Compound, Space group, System, Functional, Remark, Result
ZrSiO4, I41/amd, "Er on Zr's site, in the growth that favours it most, with chemical potentials relative to the elements of -8.44 eV for Er and -9.29 eV for Zr", r2SCAN with HSE06 band edges, the guest's 4f shell is frozen; not checked against measurements, energy of formation for net charge +1 with the electron chemical potential at the VBM 2.27 eV; energy of formation for net charge -1 with the electron chemical potential at the VBM 2.90 eV; formation energy with the Fermi level at midgap -0.33 eV
tetraboron carbide, No. 8, "nitrogen interstitial defect (N_i), at the chemical-potential limit giving the lowest formation energy, Δμ(N) = -2.59 eV (elemental reference)", r2SCAN with HSE06 band edges, a lower state may be missing; not checked against measurements, energy of formation for net charge +1 with the electron chemical potential at the VBM 4.36 eV; energy of formation for net charge 0 with the electron chemical potential at the VBM 4.35 eV; energy of formation for net charge -1 with the electron chemical potential at the VBM 5.67 eV; energy of formation for net charge -2 with the electron chemical potential at the VBM 10.29 eV; formation energy with the Fermi level at midgap 3.78 eV
rhombohedral moly disulfide, -, "substitutional aluminum on the molybdenum site (Al_Mo), at the chemical-potential limit giving the lowest formation energy, Δμ(Al) = -3.15 eV, Δμ(Mo) = -2.97 eV (elemental references)", r2SCAN+rVV10 with HSE06 band edges, an unsure finite-size correction; not checked against measurements, energy of formation for net charge -3 with the electron chemical potential at the VBM 5.86 eV
YAG (Y3Al5O12), Ia-3d, "Zn on Y's site, in the growth that favours it most, with chemical potentials relative to the elements of -2.19 eV for Zn and -8.05 eV for Y", r2SCAN with HSE06 band edges + a polaron self-interaction correction, not checked against measurements, energy of formation for net charge 0 with the electron chemical potential at the VBM 2.70 eV
2H-tungsten(IV) selenide, -, "substitutional chromium on the tungsten site (Cr_W), at the chemical-potential limit giving the lowest formation energy, Δμ(Cr) = -2.11 eV, Δμ(W) = -1.83 eV (elemental references)", r2SCAN+rVV10 with HSE06 band edges, a lower state may be missing; not checked against measurements, energy of formation for net charge 0 with the electron chemical potential at the VBM 0.96 eV; formation energy with the Fermi level at midgap 0.96 eV
β-Ga2O3, C2/m, "interstitial Na, in the growth that favours it most, with chemical potentials relative to the elements of -1.34 eV for Na", r2SCAN with HSE06 band edges + a hydrogenic model with r2SCAN's band mass, a lower state may be missing; not checked against measurements, energy of formation for net charge 0 with the electron chemical potential at the VBM 3.62 eV
B-ditantalum pentoxide, -, "substitutional phosphorus on the oxygen site (P_O), Wyckoff 8f, CN = 2 (Ta), ⟨d⟩ = 1.92 Å, best-case growth for this defect, μ − μ(element) = -0.21 eV for P and -3.59 eV for O", r2SCAN with HSE06 band edges, a lower state may be missing; not checked against measurements, energy of formation for net charge +3 with the electron chemical potential at the VBM -7.06 eV; energy of formation for net charge +1 with the electron chemical potential at the VBM 0.36 eV; energy of formation for net charge -1 with the electron chemical potential at the VBM 7.44 eV
LiNbO3-type lithium metatantalate, -, "molybdenum interstitial defect (Mo_i), at the chemical-potential limit giving the lowest formation energy, Δμ(Mo) = 0 eV (elemental reference)", r2SCAN with HSE06 band edges, a lower state may be missing; not checked against measurements, energy of formation for net charge +1 with the electron chemical potential at the VBM -0.09 eV; energy of formation for net charge 0 with the electron chemical potential at the VBM 4.17 eV
AlIn3As4, No. 215, "tungsten interstitial defect (W_i), ordered alloy, under the most favorable growth conditions for the defect, Δμ_W = 0 eV relative to the elemental phase", r2SCAN+rVV10 with HSE06 band edges, a lower state may be missing; an unsure finite-size correction; not checked against measurements, energy of formation for net charge +4 with the electron chemical potential at the VBM 3.43 eV
hexagonal lanthanum sesquioxide, -, "substitutional bromine on the oxygen site (Br_O), site 1a, first shell 6 × La and 6 × O at 2.94 Å on average, μi = μi(elemental)", HSE06, not checked against measurements, energy of formation for net charge 0 with the electron chemical potential at the VBM 4.64 eV
alpha-AlF3, R-3c, "As on F's site, in the growth that favours it most, with chemical potentials relative to the elements of 0 eV for As and -4.75 eV for F", r2SCAN with HSE06 band edges, not converged with the cell's size; not checked against measurements, energy of formation for net charge +1 with the electron chemical potential at the VBM -0.18 eV; energy of formation for net charge 0 with the electron chemical potential at the VBM 5.27 eV; energy of formation for net charge -1 with the electron chemical potential at the VBM 12.66 eV; energy of formation for net charge -2 with the electron chemical potential at the VBM 21.96 eV; formation energy with the Fermi level at midgap 5.08 eV
WO3, P21/c, "Ru on W's site, in the growth that favours it most, with chemical potentials relative to the elements of -1.39 eV for Ru and -5.96 eV for W", r2SCAN with HSE06 band edges, not checked against measurements, energy of formation for net charge +2 with the electron chemical potential at the VBM -0.22 eV; energy of formation for net charge +1 with the electron chemical potential at the VBM 0.90 eV; energy of formation for net charge 0 with the electron chemical potential at the VBM 2.18 eV; energy of formation for net charge -1 with the electron chemical potential at the VBM 3.75 eV; energy of formation for net charge -2 with the electron chemical potential at the VBM 5.90 eV; formation energy with the Fermi level at midgap 2.18 eV
alpha-Al2O3, R-3c, "Rh on Al's site, in the growth that favours it most, with chemical potentials relative to the elements of 0 eV for Rh and -5.93 eV for Al", r2SCAN with HSE06 band edges, an unsure finite-size correction; not checked against measurements, energy of formation for net charge +3 with the electron chemical potential at the VBM -2.31 eV; energy of formation for net charge -3 with the electron chemical potential at the VBM 20.66 eV; energy of formation for net charge -4 with the electron chemical potential at the VBM 28.17 eV
h-BN, P63/mmc, "Si on N's site, in the growth that favours it most, with chemical potentials relative to the elements of 0 eV for Si and -2.75 eV for N", r2SCAN+rVV10 with HSE06 band edges, not converged with the cell's size; an unsure finite-size correction; not checked against measurements, energy of formation for net charge +3 with the electron chemical potential at the VBM 3.66 eV; energy of formation for net charge +2 with the electron chemical potential at the VBM 4.12 eV
Al7InN8, No. 8, "substitutional ruthenium on the indium site (Ru_In), ordered alloy phase, chemical potential of ruthenium set to -0.97 eV and of indium to 0 eV, measured from their elemental values", r2SCAN with HSE06 band edges, not checked against measurements, energy of formation for net charge +2 with the electron chemical potential at the VBM 0.07 eV; energy of formation for net charge +1 with the electron chemical potential at the VBM 1.15 eV; energy of formation for net charge 0 with the electron chemical potential at the VBM 4.13 eV; energy of formation for net charge -1 with the electron chemical potential at the VBM 7.66 eV; energy of formation for net charge -2 with the electron chemical potential at the VBM 11.96 eV; formation energy with the Fermi level at midgap 3.41 eV
zinc-blende ZnSe, No. 216, "substitutional ruthenium on the zinc site (Ru_Zn), at the chemical-potential limit giving the lowest formation energy, Δμ(Ru) = 0 eV, Δμ(Zn) = -0.92 eV (elemental references)", r2SCAN with HSE06 band edges, not checked against measurements, energy of formation for net charge +2 with the electron chemical potential at the VBM 0.85 eV; energy of formation for net charge +1 with the electron chemical potential at the VBM 1.34 eV; energy of formation for net charge 0 with the electron chemical potential at the VBM 2.46 eV; energy of formation for net charge -1 with the electron chemical potential at the VBM 4.20 eV; formation energy with the Fermi level at midgap 2.46 eV
3C-SiC, F-43m, "Co on C's site, in the growth that favours it most, with chemical potentials relative to the elements of -0.4 eV for Co and 0 eV for C", r2SCAN with HSE06 band edges, not checked against measurements, energy of formation for net charge +2 with the electron chemical potential at the VBM 2.70 eV; energy of formation for net charge +1 with the electron chemical potential at the VBM 3.27 eV; energy of formation for net charge -1 with the electron chemical potential at the VBM 8.03 eV; formation energy with the Fermi level at midgap 4.38 eV
CuAu-ordered AlGaAs2, No. 115, "substitutional yttrium on the gallium site (Y_Ga), chemically ordered alloy, growth conditions giving the lowest formation energy, Δμ(Y) = -3.64 eV, Δμ(Ga) = -0.9 eV with respect to elemental Y and Ga", r2SCAN with HSE06 band edges, the defect may not keep this charge in a larger cell; not checked against measurements, energy of formation for net charge -1 with the electron chemical potential at the VBM 4.57 eV
hafnium zirconate, No. 4, "substitutional boron on the oxygen site (B_O), ordered alloy structure, 2a position with a local environment of 2 Zr, 1 Hf and 1 O at distances averaging 2.21 Å, growth conditions minimizing the defect formation energy, μ − μ(element) = -0.18 eV for B and -4.2 eV for O", r2SCAN with HSE06 band edges, not checked against measurements, energy of formation for net charge -3 with the electron chemical potential at the VBM 18.08 eV
disilicon dinitride oxide, No. 36, "substitutional phosphorus on the nitrogen site (P_N), at the chemical-potential limit giving the lowest formation energy, Δμ(P) = -0.11 eV, Δμ(N) = -2.11 eV (elemental references)", r2SCAN with HSE06 band edges, not converged with the cell's size; an unsure finite-size correction; not checked against measurements, energy of formation for net charge +2 with the electron chemical potential at the VBM 1.42 eV
zinc-blende InP, F-43m, "interstitial Ni, in the growth that favours it most, with chemical potentials relative to the elements of -0.51 eV for Ni", r2SCAN+rVV10 with HSE06 band edges, a lower state may be missing; the defect may not keep this charge in a larger cell; not checked against measurements, energy of formation for net charge +3 with the electron chemical potential at the VBM 1.76 eV
2H-molybdenum(IV) selenide, -, "carbon interstitial defect (C_i), at the chemical-potential limit giving the lowest formation energy, Δμ(C) = 0 eV (elemental reference)", r2SCAN+rVV10 with HSE06 band edges, a lower state may be missing; not checked against measurements, energy of formation for net charge +2 with the electron chemical potential at the VBM 3.94 eV; energy of formation for net charge +1 with the electron chemical potential at the VBM 3.79 eV; energy of formation for net charge 0 with the electron chemical potential at the VBM 3.58 eV; energy of formation for net charge -1 with the electron chemical potential at the VBM 4.35 eV; formation energy with the Fermi level at midgap 3.58 eV
diamond-cubic germanium, -, "molybdenum interstitial defect (Mo_i), at the chemical-potential limit giving the lowest formation energy, Δμ(Mo) = -0.43 eV (elemental reference)", r2SCAN with HSE06 band edges, an unsure finite-size correction; a lower state may be missing; the defect may not keep this charge in a larger cell; not checked against measurements, energy of formation for net charge +3 with the electron chemical potential at the VBM 4.60 eV
IGZO, No. 160, "substitutional silicon on the gallium site (Si_Ga), at the chemical-potential limit giving the lowest formation energy, Δμ(Si) = -3.15 eV, Δμ(Ga) = -0.8 eV (elemental references)", r2SCAN with HSE06 band edges + a hydrogenic model with r2SCAN's band mass, not checked against measurements, energy of formation for net charge 0 with the electron chemical potential at the VBM 1.05 eV
alpha-calcium difluoride, -, "nickel interstitial defect (Ni_i), μi = μi(pure element) for every species", HSE06, a lower state may be missing; the guest may have taken a host atom's site; a hybrid suits this metal reservoir poorly; not checked against measurements, energy of formation for net charge -1 with the electron chemical potential at the VBM 13.43 eV
wurtzite aluminium nitride, No. 186, "silicon interstitial defect (Si_i), μi = μi(pure element) for every species", HSE06, a lower state may be missing; the guest may have taken a host atom's site; not checked against measurements, energy of formation for net charge +4 with the electron chemical potential at the VBM -2.40 eV
rutile (titanium(IV) oxide), -, "molybdenum interstitial defect (Mo_i), at the chemical-potential limit giving the lowest formation energy, Δμ(Mo) = 0 eV (elemental reference)", r2SCAN with HSE06 band edges, a lower state may be missing; an unsure finite-size correction; not checked against measurements, energy of formation for net charge +6 with the electron chemical potential at the VBM -13.61 eV; formation energy with the Fermi level at midgap -3.48 eV
ZnMgO2, No. 26, "substitutional arsenic on the zinc site (As_Zn), chemically ordered alloy, growth conditions giving the lowest formation energy, Δμ(As) = 0 eV, Δμ(Zn) = -0.97 eV with respect to elemental As and Zn", r2SCAN with HSE06 band edges, the host itself is unstable; the chemical potentials are unsure; an unsure finite-size correction; not checked against measurements, energy of formation for net charge +3 with the electron chemical potential at the VBM -4.26 eV; energy of formation for net charge +2 with the electron chemical potential at the VBM -2.34 eV
trigonal lithium metaniobate, -, "substitutional chlorine on the oxygen site (Cl_O), at the chemical-potential limit giving the lowest formation energy, Δμ(Cl) = -2.13 eV, Δμ(O) = -3.56 eV (elemental references)", r2SCAN with HSE06 band edges + a polaron self-interaction correction, not converged with the cell's size; not checked against measurements, energy of formation for net charge 0 with the electron chemical potential at the VBM 2.16 eV
indium monoantimonide-I, -, "substitutional nickel on the indium site (Ni_In), at the chemical-potential limit giving the lowest formation energy, Δμ(Ni) = -0.33 eV, Δμ(In) = -0.19 eV (elemental references)", r2SCAN+rVV10 with HSE06 band edges, an unsure finite-size correction; not checked against measurements, energy of formation for net charge 0 with the electron chemical potential at the VBM 1.96 eV; energy of formation for net charge -1 with the electron chemical potential at the VBM 2.06 eV; energy of formation for net charge -2 with the electron chemical potential at the VBM 2.74 eV; formation energy with the Fermi level at midgap 1.87 eV
zinc-blende gallium monoarsenide, No. 216, "substitutional yttrium on the gallium site (Y_Ga), at the chemical-potential limit giving the lowest formation energy, Δμ(Y) = -3.64 eV, Δμ(Ga) = -0.9 eV (elemental references)", r2SCAN with HSE06 band edges, the defect may not keep this charge in a larger cell; not checked against measurements, energy of formation for net charge +1 with the electron chemical potential at the VBM 2.52 eV
rutile germanium(IV) oxide, -, "arsenic interstitial defect (As_i), at the chemical-potential limit giving the lowest formation energy, Δμ(As) = 0 eV (elemental reference)", r2SCAN with HSE06 band edges, a lower state may be missing; an unsure finite-size correction; not checked against measurements, energy of formation for net charge +4 with the electron chemical potential at the VBM -1.79 eV; energy of formation for net charge +3 with the electron chemical potential at the VBM -0.82 eV; formation energy with the Fermi level at midgap 4.81 eV